DFT results

Formula; Space group; System; Theory; Perpendicular strain ε⊥ along the (0001) normal [%]
NaGeO₆I; P312; -2% biaxial strain parallel to (0001); HSE06; 1.339
ordered In₀.₅Ga₀.₅Te; P3m1; -1.2% biaxial strain parallel to (0001); r2SCAN+D3(BJ); 0.802
ordered Sn₀.₂₅Si₀.₂₅Ge₀.₅; P3m1; +3% biaxial strain parallel to (0001); r²SCAN; -0.803
Ti₂ZnN; P6₃/mmc; -1% biaxial strain parallel to (0001); r²SCAN; 0.690
TiSnPtSe6; P3m1; +3.6% biaxial strain in the (0001) plane; r2SCAN+D3(BJ); -4.162
Sc₅Al₂N₇; R3̄m; +0.5% biaxial strain parallel to (0001); r²SCAN; -0.187
MgZn₂O₃; P3m1; +3% biaxial strain parallel to (0001); r²SCAN; -2.267
germanium carbide; R3̄m; -0.5% biaxial strain parallel to (0001); r²SCAN; 0.080
GaBNAs; P6̄m2; -2% biaxial strain parallel to (0001); HSE06+D3; -0.146
Al₂NP; P3m1; -1% biaxial strain parallel to (0001); r²SCAN; 0.597
Ge₃C; R3̄m; +0.8% biaxial strain parallel to (0001); r²SCAN; -0.251
ordered AlP₀.₅Sb₀.₅; R3m; -1.2% biaxial strain parallel to (0001); r²SCAN; 0.593
Co₂PdSn₄; R3̄m; +2.25% biaxial strain parallel to (0001); r²SCAN; -1.879
TiMoGeC₃; P3m1; +1.6% biaxial strain parallel to (0001); r²SCAN; -1.428
MgHg₅Se₄Te₂; P3m1; +2% biaxial strain parallel to (0001); r²SCAN; -1.644
Pb5Se4Te; R-3m; -2% biaxial strain in the (0001) plane; HSE06; 1.999
Hf2SnS3Se3; P3m1; -1.5% biaxial strain in the (0001) plane; r2SCAN+D3(BJ); 0.774
Al5PBi2Sb2; R3m; -0.8% biaxial strain in the (0001) plane; r²SCAN; 0.404
TiGaB; P6̄m2; +1% biaxial strain parallel to (0001); PBEsol; -0.645
Al2O3; R3m; -1.5% biaxial strain in the (0001) plane; r²SCAN; 0.705
Ti₃Mg₂; R3̄m; -0.8% biaxial strain parallel to (0001); r²SCAN; 0.616
TiSnTe4; P3m1; -0.75% biaxial strain in the (0001) plane; r2SCAN+rVV10; 1.167
Pb₄Cd₂Se₅Te; P3̄m1; +0.75% biaxial strain parallel to (0001); HSE06; -0.727
Cs₄ZnP₂; R3̄m; -0.8% biaxial strain parallel to (0001); r²SCAN; 0.332
HfSn₄S₆Se₄; P3m1; +1.5% biaxial strain parallel to (0001); r2SCAN+D3(BJ); -1.106
PdPt₂Bi₂; R3̄m; -2% biaxial strain parallel to (0001); r²SCAN; 2.499
HfSi₅C₆; R3; -3% biaxial strain parallel to (0001); r²SCAN; 1.877
LiSc₂TaO₆; R3; +0.75% biaxial strain parallel to (0001); HSE06; -0.434
LaZnSi; P6̄m2; +2% biaxial strain parallel to (0001); r²SCAN; -1.253
Al₂BP₂As; P3m1; +0.5% biaxial strain parallel to (0001); r²SCAN; -0.212
Al3PAs2; P3m1; +1.6% biaxial strain in the (0001) plane; r²SCAN; -0.759
BaCu2GeS4; P3121; -0.8% biaxial strain in the (0001) plane; r²SCAN; 0.613